Computed values

amorphous Ga-Zn oxide (Ga:Zn = 1:2), O atom (bonded to 2 Ga and 2 Zn at 1.89 to 2.07 Å), defect-free, quenched sample 5 by LAK on r2SCAN geometries (remark: such values missed their lab check; a learned potential made the glass) => quadrupole coupling C_Q of ¹⁷O 2.28 MHz
gaseous CHFCl2, name: dichlorofluoromethane by binary-encounter-Bethe (BEB) theory on G0W0 levels//ωB97X-D3(BJ) (remark: not checked against measurements) => electron energy at the peak of the ionization cross section 80 eV
Pt(111) surface with a 2,4-pentanedionate adlayer, 1.69 nm² cell, acac: acetylacetonate by optB88-vdW//rev-vdW-DF2 (remark: not checked against measurements) => mean formation energy per adsorbate (0.6 per nm², against CH4(g), H2O(g) and H2(g)) 4.68 eV, mean formation energy per adsorbate (1.2 per nm², against CH4(g), H2O(g) and H2(g)) 4.68 eV, mean formation energy per adsorbate (1.8 per nm², against CH4(g), H2O(g) and H2(g)) 4.66 eV, mean formation energy per adsorbate (2.4 per nm², against CH4(g), H2O(g) and H2(g)) 4.68 eV, mean formation energy per adsorbate (3.0 per nm², against CH4(g), H2O(g) and H2(g)) 4.68 eV, mean formation energy per adsorbate (3.5 per nm², against CH4(g), H2O(g) and H2(g)) 4.94 eV
oxygen-vacancy–fluorine complex near the interface of an amorphous La2O3 film on amorphous SiO2, z = 2.4 Å into amorphous La2O3, with z = 0 at interface 1 by HISS (remark: one site in one model; a broken-symmetry spin state; includes a wider rearrangement of the stack; not checked against measurements) => binding energy (positive if bound) relative to a free F atom (Fermi level at the CBM of amorphous La2O3) 6.73 eV
rhombohedral InGaZnO4 (R3m) with Pb substituting for 25% of the In (3.1×10²¹ dopants per cm³), Ga/Zn layer-ordered crystal, periodic neutral dopants, pristine r2SCAN cell, no SOC by LAK on r2SCAN geometries (remark: not checked against measurements; its carriers are neither clearly free nor bound) => mean energy of the minority-spin Pb s level in the conduction band (above the valence band edge) 2.21 eV, bottom of the minority-spin Pb s level in the conduction band (above the valence band edge) 1.43 eV, top of the minority-spin Pb s level in the conduction band (above the valence band edge) 2.51 eV, filling of the minority-spin Pb s level in the conduction band 15 %, share on Pb of the minority-spin Pb s level in the conduction band 36 %
clean Ir(111) surface, C atom (bonded to 2 H, N and C; one of 6 alike) of intact adsorbed Ta(NtBu)(NEt2)3, coverage 0.63 × 10¹⁴ cm⁻² by r2SCAN on r2SCAN+rVV10 geometries => Bader charge of C (ground state) 0.29 e, Bader charge of C (with the core hole, counting its charge) -0.76 e, adsorbate's gain of Bader electrons with the core hole (which overstates the charge transfer) 0.59, range of the initial-state C 1s shifts over the like atoms (highest less lowest) 0.65 eV
gallium monoarsenide (GaAs), (Si_As–V_As) defect complex, charge +1, spin 1/2, about Cs symmetry, nucleus: As with 4 Ga at 2.45 to 2.48 Å, 2.45 Å from the atom with the most spin by DD-PBE0 on HSE06 geometries (remark: this charge is never the stable one; the isotropic part lacks core polarization) => isotropic ⁷⁵As hyperfine coupling a 24.7 MHz, axial ⁷⁵As hyperfine coupling b (A∥ = a + 2b) 12.1 MHz
perovskite BaTiO3 with 2 Na for Ba and 1 O vacancy in 8 formula units, lowest arrangement found, stress-free, space group Pm, pseudocubic axes a ≤ b ≤ c by DFT (LDA) (remark: not checked against measurements; includes local shifts around the defects) => mean polar displacement of Ti along a 0.000 Å, mean polar displacement of Ti along b 0.053 Å, mean polar displacement of Ti along c 0.122 Å
amorphous multicomponent oxide with In, Ga and Zn cations in a mole ratio of 4:1:1, In atom (bonded to 5 O; to 4 O without the defect; 3.39 Å from the defect) at interstitial H (charge -1; as a hydroxyl; nearest metals In at 2.6 Å, In at 2.6 Å, In at 2.7 Å, Ga at 3.1 Å and In at 3.1 Å) by LAK on r2SCAN geometries (remark: such values missed their lab check, which had only other elements; a learned potential made the glass; metals trap two of the electrons, and in HSE06 such forms are almost never as stable as charge +1; includes a lasting rearrangement of the glass) => quadrupole coupling C_Q of ¹¹⁵In 209 MHz
α-Ga2O3 (space group R-3c), Er on Ga's site by DFT-r2SCAN (remark: this charge state isn't settled) => distance from the Er atom to its nearest neighbour, O (charge +1) 2.06 Å, displacement of the Er atom from the lattice site (charge +1) 0.21 Å
amorphous multicomponent oxide with In, Ga and Zn cations in a mole ratio of 2:3:1, H atom (neighbours Ga at 1.61 Å (which has 3 O), In at 2.42 Å (5 O); nearest O at 2.61 and 2.77 Å) at an O vacancy holding one H (charge +1; as H on metal; the missing O was bonded to 2 In, 1 Ga and 1 Zn; nearest metals Ga at 2.1 Å, In at 2.2 Å, Zn at 2.3 Å, In at 2.9 Å and Ga at 3.5 Å) by LAK on r2SCAN geometries (remark: such values missed their lab check, which had only other elements; a learned potential made the glass) => quadrupole coupling C_Q of ²H 0.065 MHz, field-gradient asymmetry η 0.17
O diffusion along the coincidence interface of Rh(111) with TiN(001), 16:11 coincidence cell, rotation angle 4.3°, TiN strained by 2.4% and -0.8% by DFT-r2SCAN (remark: this method missed its lab check; an idealized interface) => migration barrier of the interstitial O (along [-101]) 1.59 eV, migration barrier of the interstitial O (along [1-21]) 1.59 eV
gas-phase reaction between Si(CH3)4 and NH2 yielding Si(CH2)(CH3)3 and NH3 by abstraction by PBE0-D3(BJ)//ωB97X-D3(BJ) => reaction enthalpy at 298 K -23.2 kJ/mol
vacant O site in amorphous In–Ga oxide (In:Ga = 2:1), 180-atom supercell, sample 7, EF at the CBM, referenced to ½O2 by DD-PBE0 (remark: a learned potential made the glass; not checked against measurements; corrected for the glass's own relaxation) => formation energy at the most stable site (charge +2) 1.99 eV
addition channel of the gas-phase VOCl3 + HI reaction leading to V(OH)Cl3I by transition-state theory with Eckart tunneling on r2SCAN-D4//ωB97X-D3(BJ) (remark: not checked against measurements; may be far slower at low pressure) => log10 of the rate constant in cm³ molecule⁻¹ s⁻¹ (100 °C, high-pressure limit) -23.6, log10 of the rate constant in cm³ molecule⁻¹ s⁻¹ (200 °C, high-pressure limit) -21.5, log10 of the rate constant in cm³ molecule⁻¹ s⁻¹ (300 °C, high-pressure limit) -20.0, log10 of the rate constant in cm³ molecule⁻¹ s⁻¹ (400 °C, high-pressure limit) -19.0
borophosphosilicate glass with three B and two P to 14 Si (modelled as Si28B6P4O75), reaction Si-O + HCl → Si-Cl + H-O of one molecule with one Si-O bond, mean over 3 typical bonds by PBE0-D3(BJ) on r2SCAN+rVV10 geometries (remark: barely checked against measurements; the glass is a bond-switching model; probably about 0.2 eV too low, to judge by coupled cluster on molecules; at some sites the attacked bond doesn't fully break) => transition-state energy (relative to the free gas and the empty glass) 1.59 eV, activation barrier (from the molecule's lowest state beside the bond) 1.97 eV
a-In-Zn-O (cation ratio In:Zn = 1:2), O atom (bonded to 2 In and 2 Zn; 2.85 Å from the defect) at interstitial H (charge -1; as H on metal; nearest metals In at 1.9 Å, Zn at 2.0 Å, In at 2.2 Å, In at 3.2 Å and In at 3.2 Å) by HSE06 on r2SCAN geometries (remark: such values missed their lab check; a learned potential made the glass; usually not the lowest form at this charge) => quadrupole coupling C_Q of ¹⁷O -2.57 MHz
the gas-phase dissociative ionization e⁻ + Nb(O)HEt2 → NbHEt2 + O⁺ + 2 e⁻ by CCSD(T)//ωB97X-D3(BJ) (remark: not checked against measurements; a large triples correction) => thermochemical threshold energy at 0 K 21.45 eV
silicon-rich amorphous SiN:H containing 13 at.% hydrogen (modeled as Si52N56H16), reaction Si-H + NH3 → Si-NH2 + H2 of one molecule with one Si-H bond, at one 1.49 Å bond picked for a low product, with the attacked Si bonded to 1 H, 2 N and 1 Si, and the leaving H to 1 Si by PBE0-D3(BJ) on r2SCAN+rVV10 geometries (remark: not checked against measurements; the glass is a bond-switching model) => energy of the molecule beside the bond before it reacts (relative to the free gas and the empty glass) -0.51 eV
germanium (Ge), Hg_Ge center, at the measured lattice, charge -1, spin 1/2, about Cs symmetry, nucleus: Hg with 4 Ge at 2.50 to 2.59 Å, part of the defect, 2.59 Å from the atom with the most spin by DFT-HSE06 (remark: probably depends on the cell's size; sensitive to the k-mesh; the isotropic part lacks core polarization) => isotropic ¹⁹⁹Hg hyperfine coupling a -336 MHz, axial ¹⁹⁹Hg hyperfine coupling b (A∥ = a + 2b) 120 MHz
(2×1)-reconstructed Si0.5Ge0.5(100) surface with each dimer atom terminated by one hydrogen atom, etch step (*Ge)(*Si)(*SiH)GeH + H2O(g) → (*Ge)(*SiH)GeH(OH) + *SiH (H2O breaking the Ge-Si back bond), at the Ge initially bonded to H (1.54 Å), Si (2.40 Å), Si (2.46 Å) and Ge (2.44 Å), breaking its 2.40 Å bond, 1.22 nm² cell by r2SCAN+rVV10 (remark: one random arrangement of the alloy) => length of the new Ge-O bond in the product 1.81 Å, length of the new Si-H bond in the product 1.48 Å
bare θ-TaN(0001), ending in Ta, ordered monolayer of the amine C4H11N (R-NH2 → RNH2*, R = butyl), 4.48 molecules per nm², 1 per cell by rev-vdW-DF2 (remark: this kind of calculation missed its lab check) => monolayer thickness (from the uncoated surface's top atom to the molecules', not counting H) 7.1 Å
gas-phase reaction between NbCl5 and GeH3 yielding NbCl4 and GeH3Cl by abstraction by ωB97X-D3(BJ) => Hirshfeld charge on the Nb in the first product 0.67 e, Ge-Cl distance (new bond in the second product) 2.15 Å, Ge-Cl Mayer bond order (new bond in the second product) 1.01, Hirshfeld charge on the Ge in the second product 0.33 e
N5Ta4 (space group I4/m), Hf_Ta center by PBEsol on r2SCAN geometries (remark: not checked against measurements) => solution energy (against bulk Hf and bulk Ta) -1.20 eV
alpha-quartz germanium(IV) oxide (space group P3_121), (N_O–H_i) defect complex, charge +1, spin 1/2, about C1 symmetry, nucleus: O with 2 Ge at 1.73 to 1.75 Å, 2.73 Å from the atom with the most spin by DFT-HSE06 => net p spin on the atom (in its PAW sphere) 0.024 electrons
HfO2 with the monoclinic P21/c structure and dual cation substitution by Y (6.25%) and W (3.12%), fully relaxed Hf29Y2WO64 supercell, one special quasi-random structure by r2SCAN+rVV10 => effective coordination number of O 3.4, mean bond length of O 2.125 Å
a-In-Zn-O (cation ratio In:Zn = 1:3), In atom (bonded to 5 O; 2.69 Å from the defect) (the lower in shift of 2 such) at interstitial H (charge +1; as a hydroxyl; nearest metals Zn at 2.4 Å, Zn at 2.5 Å, In at 2.6 Å, In at 2.7 Å and In at 2.7 Å) by DFT-r2SCAN (remark: not checked against measurements; a learned potential made the glass; without the cell's charged background, about 0.2 eV higher per unit of positive charge; with the core hole its sign may differ) => initial-state In 1s binding-energy shift (relative to its element's mean in the defect-free film) 0.09 eV, initial-state In 1s binding-energy shift (relative to the same atom without the defect) 0.10 eV
the gas-phase protolysis Nb(N(CH3)2)5 + H2O2 → Nb(N(CH3)2)4(OOH) + HN(CH3)2 by PBE0-D3(BJ)//ωB97X-D3(BJ) (remark: the same calculation in ωB97M-V missed its lab check on transition metals' reaction enthalpies) => reaction enthalpy at 298 K -69.2 kJ/mol
clean Al(111) surface, surface Al atom (bonded to 9 Al, and to Al of the adsorbate; 0.1 Å above the adsorbate-free surface's top heavy atom) beside the adsorbed product of the step AlMe3 → AlMe2* + Me*, coverage 0.91 × 10¹⁴ cm⁻² by PBEsol ΔSCF on r2SCAN+rVV10 geometries (remark: its lab check passed, but had no case like this; the product may have lower forms) => core-level Al 2p3/2 binding energy (from the Fermi level, calibrated to one measured line) 72.52 eV, core-level Al 2p3/2 binding-energy shift (relative to the substrate's own line) -0.12 eV
the gas-phase dissociative ionization e⁻ + SeMe(SMe) → SeMe + SMe⁺ (rearranged) + 2 e⁻ by ωB97M-V//ωB97X-D3(BJ) (remark: not checked against measurements) => thermochemical threshold energy at 0 K 10.19 eV
SiCl3CH3(ads) → SiCl2CH3(ads) + Cl(ads) on tetragonal MoSi2(110) (Mo/Si termination) by rev-vdW-DF2 (remark: the saddle has no imaginary mode on a rigid slab) => Si-Cl distance in the transition state (breaking bond) 3.73 Å, net Bader charge on the adsorbate in the transition state -1.09 e, zero-point correction to the forward barrier -0.02 eV
Si2Cl6 adsorbed on Si-terminated PtSi(011) (axes b < a < c) precovered with 5.1 F per nm², 1.58 nm² cell by RPBE//rev-vdW-DF2 (remark: the same calculation in rev-vdW-DF2 missed its lab check on clean surfaces) => adsorption energy (negative if bound) 0.33 eV, change in adsorption energy from the clean surface (positive if weaker) -0.01 eV